Relaxed structures from a DFT study of the gas-phase oxidative addition IrH(PF3)3 + CH3OH → IrH2(CH3O)(PF3)3

They can include metastable forms and fragments. Learned potentials proposed many of the starting structures.

A free molecule (1 C, 9 F, 5 H, 1 Ir, 1 O and 3 P atoms, triplet), relaxed in ωB97X-D3(BJ):
20
pbc="F F F"
Ir 0.538 0.047 0.267
C -1.162 -1.757 -1.678
H -1.609 -1.5 -2.654
H -0.782 -2.793 -1.752
H -1.925 -1.714 -0.883
O -0.073 -0.913 -1.447
F 2.773 2.239 -0.661
P 2.424 0.724 -0.814
F 2.734 0.568 -2.34
F 3.75 0.135 -0.248
F -1.893 0.201 2.333
P -1.176 -1.017 1.627
F -0.361 -1.569 2.845
F -2.414 -2.029 1.84
F -0.618 2.797 1.583
P -0.574 1.994 0.259
F -0.101 3.138 -0.686
F -2.09 2.005 -0.094
H 1.129 0.615 1.635
H 1.43 -1.172 0.869

The reactants' complex (1 C, 9 F, 5 H, 1 Ir, 1 O and 3 P atoms, singlet), relaxed in ωB97X-D3(BJ):
20
pbc="F F F"
Ir 0.399 -0.166 0.322
F 0.432 -1.657 3.294
P 1.137 -0.671 2.29
F 1.412 0.486 3.309
F 2.544 -1.348 2.342
F 3.02 -0.301 -1.472
P 1.588 0.319 -1.417
F 1.984 1.807 -1.698
F 1.176 -0.058 -2.892
F -1.59 2.378 -0.01
P -0.341 1.869 0.785
F -0.846 2.217 2.22
F 0.585 3.102 0.576
H 0.91 -1.68 -0.033
C -2.127 -0.904 -1.611
H -2.091 0.148 -1.921
H -1.397 -1.479 -2.203
H -3.144 -1.296 -1.773
O -1.796 -0.93 -0.216
H -1.856 -1.836 0.108

A free molecule (1 C, 9 F, 5 H, 1 Ir, 1 O and 3 P atoms, triplet), relaxed in ωB97X-D3(BJ):
20
pbc="F F F"
Ir -0.168 -0.061 0.089
C -0.631 2.853 -0.668
H 0.3 2.794 -1.263
H -0.401 3.343 0.295
H -1.349 3.488 -1.216
O -1.198 1.585 -0.454
F 2.839 0.01 1.278
P 1.855 0.786 0.36
F 1.975 2.191 1.012
F 2.785 1.011 -0.862
F -2.357 -2.332 0.965
P -2.171 -1.088 0.056
F -3.387 -0.247 0.505
F -2.73 -1.656 -1.271
F 1.457 -3.809 1.238
P 0.925 -2.504 0.488
F 2.21 -2.316 -0.403
F 0.018 -3.284 -0.539
H 0.279 -0.712 -1.347
H -0.25 -0.052 1.739
